First-principles data

C16H8N2 in P-1 by rVV10 (remark: without LO-TO splitting) → highest phonon wavenumber at q = 0 (without LO–TO splitting) 3124 1/cm
Cu3Se2 in R32 by SevenNet-l3i5 (machine-learned potential) (remark: without LO-TO splitting) → highest phonon wavenumber at q = 0 (without LO–TO splitting) 198 1/cm
Ti3SnO in Pm-3m by PBEsol (remark: without LO-TO splitting) → highest phonon wavenumber at q = 0 (without LO–TO splitting) 523 1/cm
Pd5Au in P4/mmm by PET-OMat-S (machine-learned potential) (remark: without LO-TO splitting) → highest phonon wavenumber at q = 0 (without LO–TO splitting) 200 1/cm
CdMg2ZnS4 in P3m1 by PBEsol (remark: without LO-TO splitting) → highest phonon wavenumber at q = 0 (without LO–TO splitting) 382 1/cm
V2Ni7 in C2/m by SevenNet-l3i5 (machine-learned potential) (remark: without LO-TO splitting) → highest phonon wavenumber at q = 0 (without LO–TO splitting) 407 1/cm
La5Bi4As in Immm by SevenNet-0 (machine-learned potential) (remark: without LO-TO splitting) → highest phonon wavenumber at q = 0 (without LO–TO splitting) 135 1/cm
CrRh6Au in P4/mmm by PBEsol (remark: without LO-TO splitting) → highest phonon wavenumber at q = 0 (without LO–TO splitting) 256 1/cm
BaMn2Pb2 in I4/mmm by PET-OMat-S (machine-learned potential) (remark: without LO-TO splitting) → highest phonon wavenumber at q = 0 (without LO–TO splitting) 169 1/cm
C2H7ClN4O5 in P21/c, at 2 GPa by r2SCAN+D3(BJ) (remark: without LO-TO splitting) → highest phonon wavenumber at q = 0 (without LO–TO splitting) 3656 1/cm
C20H8Cl4N2 in P21/c, at 3 GPa by r2SCAN+D3(BJ) (remark: without LO-TO splitting) → highest phonon wavenumber at q = 0 (without LO–TO splitting) 3258 1/cm
In5AlN3Sb3 in P3m1 by PET-OMAD-S (machine-learned potential) (remark: without LO-TO splitting) → highest phonon wavenumber at q = 0 (without LO–TO splitting) 714 1/cm
nickeline (NiAs) in P63/mmc, +3% biaxial strain in the (10-10) plane, other dimensions held by r²SCAN (remark: without LO-TO splitting) → highest phonon wavenumber at q = 0 (without LO–TO splitting) 243 1/cm
Hf2Si3N5 in I4/mmm by SevenNet-0 (machine-learned potential) (remark: without LO-TO splitting) → highest phonon wavenumber at q = 0 (without LO–TO splitting) 1105 1/cm
KIn2GaI4 in P2/m by r²SCAN (remark: without LO-TO splitting) → highest phonon wavenumber at q = 0 (without LO–TO splitting) 123 1/cm
HgZn3SeTe3 in Amm2 by PBEsol (remark: without LO-TO splitting) → highest phonon wavenumber at q = 0 (without LO–TO splitting) 184 1/cm